When Al2LaKAs2 in Pm is calculated with PET-OMAD-S (machine-learned potential), the Hill shear modulus is 13.13 GPa, the E_Hill is 33.40 GPa, the ν (Hill average) is 0.271, the longitudinal sound velocity v_l (polycrystalline) is 3.474 km s⁻¹, the v_t (polycrystal) is 1.946 km s⁻¹ and the Debye temperature from elastic constants is 206.5 K.
We ran DFT-PBE on TiHf2Pb3O9 in P4/mmm (at 4 GPa) and found that its volume change is -2.258 %.
We ran PET-OMat-S (machine-learned potential) on MnCdO2 in C2/m (+0.8% uniaxial strain along [100]) (remark: doubtful) and found that its volume per atom is 13 Å^3/atom.
We ran PET-MAD-S 1.6 (machine-learned potential) on ordered HgS0.25Se0.75 in P3m1 and found that its B_0 is 48 GPa.
When ordered Mg0.2Zn0.8O in P3m1 (P3m1 order with 10% unlike pairs) is calculated with DFT (r2SCAN), the ρ_calc is 5.119 g/cm^3, the nearest-neighbor distance averaged over all atoms is 1.973 Å, the cell length a is 3.249 Å and the c-axis length is 25.96 Å.
When PdFeGeSi in P21 is calculated with DFT-PBEsol (remark: doubtful: it includes the strain energy of another functional's geometry), the E_form is -0.3 eV per atom.
We ran WC on CdCaPF in P4/nmm and found that its volume per atom is 18 Å^3/atom.
We ran DFT-PBE on RbLaSn2O6 in I-42m and found that its volume per atom is 14 Å^3/atom.
We ran B3LYP on ordered Cd0.5Hg0.5Se in P-4m2 (at 2 GPa) and found that its computed energy gap is 1.1 eV.
We ran PW91 on BiAu2AsO8 in C2 (+2% uniaxial strain along [100]) and found that its electron band mass is 1.46 m_0.
We ran DFT-PBEsol on ordered Cd0.25Zn0.75Te in Cm and found that its cell length a is 14.48 Å, its lattice parameter b is 4.358 Å, its c-axis length is 7.571 Å, its ρ_calc is 5.778 g/cm^3, its nearest-neighbor distance averaged over all atoms is 2.645 Å and its β (conventional cell) is 99.92 degrees.
When GaAlAg4La2 in R-3m (on the lattice of La2Ag4PbGa) is calculated with DFT (LDA), the nearest-neighbor distance averaged over all atoms is 2.951 Å and the mean bond length between the Al site and its 14 nearest neighbours is 3.224 Å.
When MgBaAs in I4/mmm is calculated with DFT-PBE, the volume per atom is 33 Å^3/atom.
We ran DFT-PBE on a nanosheet of Sn2Ge2P2IBr (+0.75% biaxial strain in its plane) (remark: doubtful) and found that its m_h* (harmonic average over directions) is 0.493 m_0.
When DyTaO4 in P2/c (+2% biaxial strain in the (010) plane, other dimensions held) is calculated with PET-OMat-S (machine-learned potential), the strain energy E_s is 12.55 meV atom⁻¹ and the average in-plane stress (σ_xx + σ_yy)/2 (tensile > 0) is 7.624 GPa.
When cubic perovskite CaCsBr3 is calculated with DFT-PBE, the computed E_g (direct) is 4.631 eV.
We ran DFT-PBEsol on AgMo in Cmmm and found that its DOS near E_F (about ±0.2 eV) is 0.699 states/eV per atom and its Fermi velocity averaged over the Fermi surface is 5.594 10⁵ m/s.
When wurtzite SiGe in P63mc is calculated with DFT-PBE, the ρ_calc is 3.813 g/cm^3, the nearest-neighbor distance averaged over all atoms is 2.420 Å, the cell length a is 3.945 Å, the c-axis length is 6.509 Å and the mean bond length between the Ge site and its 4 nearest neighbours is 2.424 Å.
We ran GFN1-xTB (tight binding) on 2H-GaP (-2% biaxial strain in the (10-10) plane) and found that its wavenumber of the lowest-lying optical phonon at the Brillouin zone centre (negative if imaginary) is 68.37 cm^-1.
We ran DFT-PBEsol on LaKSi4 in Pmmm and found that its DOS near E_F (about ±0.2 eV) is 0.329 states/eV per atom.
When WO2Br in P4/mmm is calculated with PET-OMat-S (machine-learned potential), the volume per atom is 20 Å^3/atom.
We ran HSE06@PBE on NbInO4 in Cmmm (+2.4% biaxial strain in the (010) plane) and found that its computed E_g (direct) is 3.900 eV.
We ran SevenNet-0 (machine-learned potential) on CrMo3N4 in P2/m and found that its wavenumber of the lowest-lying optical phonon at the Brillouin zone centre (negative if imaginary) is -97.56 cm^-1.
When TiScN2 in P4/mmm is calculated with PET-OMat-S (machine-learned potential), the Hill shear modulus is 160.6 GPa, the E_Hill is 389.6 GPa, the elastic modulus C11 is 430.3 GPa, the elastic modulus C12 is 133.0 GPa, the elastic modulus C13 is 113.2 GPa and the elastic modulus C33 is 457.2 GPa.
When Ba3C in P63/mcm is calculated with MACE-MPA-0 (machine-learned potential), the wavenumber of the lowest-lying optical phonon at the Brillouin zone centre (negative if imaginary) is 34.04 cm^-1.
We ran MACE-MPA-0 (machine-learned potential) on Ba2SrSi6N2O12 in P3 (at 6 GPa) and found that its volume per atom is 13 Å^3/atom.
When Sn2GeC2 in Imm2 is calculated with DFT-PBEsol (remark: doubtful: the cells may differ in a second way, such as a distortion that only some of them made, so their differences needn't come from the stated change), the DOS near E_F (about ±0.2 eV) is 0.302 states/eV per atom.
We ran PET-OMAD-S+D3(BJ) (machine-learned potential) on β-Sn3N4 in P63/m (-2% biaxial strain in the (0001) plane) and found that its strain energy E_s is 8.251 meV atom⁻¹ and its average in-plane stress (σ_xx + σ_yy)/2 (tensile > 0) is -3.996 GPa.
We ran LAK on CoMgF4 in Cmmm and found that its magnetic moment per atom is 0.5 μB per atom.
When HfZr2TiO8 in I-42m (+1.5% uniaxial strain along [110]) is calculated with DFT-PBEsol, the computed E_g (direct) is 3.520 eV.
When a nanosheet of PtSe2 (+1% uniaxial strain in its plane, at right angles to a shortest lattice vector) is calculated with DFT (r2SCAN) (remark: doubtful), the electron band mass is 0.31 m_0.
When 2H-SnS2 in P-3m1 (-2.4% biaxial strain in the (0001) plane) is calculated with PBE+D3(BJ), the out-of-plane strain ε_⊥ for the (0001) orientation is 2.028 %.